Calculated properties

We ran r2SCAN+rVV10 on the band of the bend of OH bonded to Si (mixed with the Si-O stretch of OH bonded to Si; motion of the slab's own bonds; one mode per cell) at the reacting site before the step O-H* + SiH2I2 → O-SiH2I* + HI on SiO$_{2}$(101) (α-cristobalite, 4.9 single silanols/nm²) (1.6 nm² cell) (remark: such values missed their lab check in r2SCAN+rVV10) and found that its harmonic wavenumber is 983 1/cm.